low-density a-InGaZnO4 model with ρ = 4.75 g·cm⁻³, O atom (bonded to 1 In, 1 Ga and 1 Zn; 3.42 Å from the defect) at an O vacancy (charge 0; the missing O was bonded to 1 In and 1 Ga; nearest metals In at 1.6 Å, Ga at 1.6 Å, In at 3.2 Å, Zn at 3.6 Å and Ga at 3.8 Å) by HSE06 on r2SCAN geometries (remark: such values missed their lab check; a learned potential made the glass) => ¹⁷O NMR quadrupolar coupling parameter C_Q 4.63 MHz